First-principles data

Q: What does WC give for Cs2AuBi [Cmcm] (biaxially strained by +1.5% in the (001) plane)?
A: The calculated smallest valence-to-conduction band gap at the same k-point is 0.748 eV.

Q: What does r2SCAN0 give for Cu2GeSSe2 [Cmc21]?
A: The calculated smallest valence-to-conduction band gap at the same k-point is 1.981 eV.

Q: What does HSE give for ZrAu2 [Cmmm] (remark: doubtful: it includes the strain energy of another functional's geometry)?
A: The heat of formation is -0.53 eV atom⁻¹.

Q: What does HSE give for CsLi2Cl3 [P-4m2] (at the lattice parameters of CsLi2Br3)?
A: The electron effective mass m* is 0.45 m0.

Task: estimate the HSE06@PBE result for NaPbHfNbO6 [F-43m].
Answer: calculated smallest valence-to-conduction band gap at the same k-point 4.525 eV

Q: What does r²SCAN give for NbPd2Au [R-3m]?
A: The mean atomic volume is 16.3 Å³ per atom.

Task: estimate the PET-OMat-S (machine-learned potential) result for ZnNi5 [Cmmm].
Answer: heat of formation -0.08 eV atom⁻¹

Task: estimate the r2SCANh result for TiVF6 [I4/mmm] (at the lattice parameters of ZrVF6).
Answer: maximum spin magnetic moment on a single atom 2.628 μ_B

Task: estimate the r²SCAN result for Cd2SnZnO4 [P2/m] (at 16 GPa).
Answer: electronic density of states near the Fermi level (within about 0.2 eV) 0.066 states/eV per atom

Q: What does OFR2 give for AgCu5 [R32] (at the lattice parameters of RhCu5)?
A: The electronic density of states near the Fermi level (within about 0.2 eV) is 0.319 states/eV per atom.

Task: estimate the PBEsol0 result for Hf4SnS9Se [P3m1] (4 GPa).
Answer: calculated smallest valence-to-conduction band gap at the same k-point 2.837 eV

Q: What does rev-vdW-DF2 give for IrHgTe4 [P2/m] (remark: doubtful: it includes the strain energy of another functional's geometry)?
A: The heat of formation is -0.09 eV atom⁻¹.

Task: estimate the r2SCAN+D3(BJ)+SOC result for Sr3C [Cmme].
Answer: calculated bandgap 0.00 eV

Task: estimate the HSE result for Ba2ZrPdO6 [Fm-3m].
Answer: heat of formation -2.48 eV atom⁻¹

Task: estimate the GGA-PBEsol result for HfZrSnO6 [P3m1].
Answer: mean atomic volume 10.8 Å³ per atom

Q: What does rVV10 give for C4H6Te4 [P21/c]?
A: The electronic density of states near the Fermi level (within about 0.4 eV) is 0.136 states/eV per atom.

Q: What does rSCAN give for InTe [Fm-3m] (under uniaxial strain of +2.4% in the [111] direction)?
A: The electronic density of states near the Fermi level (within about 0.2 eV) is 0.482 states/eV per atom, the mean Fermi speed is 9.406 10⁵ m/s, the strain energy is 2.475 meV atom⁻¹ and the uniaxial stress (tension positive) is 1.093 GPa.

Task: estimate the PBEsol+SOC result for Mn2CoGe [P4/mmm].
Answer: electronic density of states near the Fermi level (within about 0.2 eV) 0.836 states/eV per atom, maximum spin magnetic moment on a single atom 2.203 μ_B and maximum on-site orbital magnetic moment (absolute value) 0.051 μ_B

Task: estimate the GGA-PBEsol result for Mg2Sn4CN [P-3m1].
Answer: heat of formation 0.38 eV atom⁻¹

Q: What does GGA-PBEsol give for Zn4S2SeTe [P3m1] (-2% uniaxial strain along [0001])?
A: The electron effective mass m* is 0.14 m0.

Task: estimate the HSE result for 4H-SiC [P63mc] (+1.2% shear strain between [1-100] and [0001]).
Answer: calculated smallest valence-to-conduction band gap at the same k-point 4.401 eV, orientationally averaged effective hole mass (harmonic average) 0.664 m0, strain energy 0.794 meV atom⁻¹ and shear stress τ 2.066 GPa
Measurements on unstrained SiC (4H, P63mc) find a hole mass of 1 m_e (300 K). Measurements on unstrained SiC (cubic, F-43m) find a smallest direct gap of 6.0 eV (300 K).

Task: estimate the SevenNet-l3i5 (machine-learned potential) result for PbTi2SnO6 [Amm2] (under uniaxial strain of -1.5% in the [100] direction).
Answer: strain energy 0.925 meV atom⁻¹ and uniaxial stress (tension positive) -1.360 GPa

Q: What does GGA-PBEsol give for TaZrW2C4 [P2/m]?
A: The bulk modulus K is 340 GPa.

Task: estimate the OFR2 result for AuHg2AlSe4 [I-42m].
Answer: calculated bandgap 0.00 eV

Q: What does GGA-PBEsol give for PbNbS3 [Pm-3m] (remark: without LO-TO splitting)?
A: The top zone-centre optical mode is 393 cm-1.

Q: What does SevenNet-l3i5 (machine-learned potential) give for Cs3KRb2Se6 [Imm2]?
A: The mean atomic volume is 45.7 Å³ per atom.

Q: What does BLYP give for ZnIn2SnSb4 [Pmm2] (remark: doubtful: it includes the strain energy of another functional's geometry)?
A: The ΔE relative to the I-42m configuration is 13.02 meV atom⁻¹.

Q: What does SCAN give for LaRuPbSi [P2_1/m] (remark: doubtful: it includes the strain energy of another functional's geometry)?
A: The heat of formation is -0.77 eV atom⁻¹.

Q: What does r²SCAN give for Lu5BiSe4 [Immm] (at the lattice parameters of Sc5BiSe4)?
A: The Debye temperature from elastic wave velocities is 246.1 K.

Q: What does r2SCAN+rVV10 give for Sc5HfAg4 [P4/mmm]?
A: The calculated bandgap is 0.00 eV.

Q: What does HSE give for CsUCuSe3 [Cmcm] (biaxially strained by +0.5% in the (100) plane)?
A: The maximum spin magnetic moment on a single atom is 1.942 μ_B.

Q: What does HSE give for V5Ge [P-62m] (at the lattice parameters of Ti5Ge)?
A: The calculated bandgap is 0.00 eV.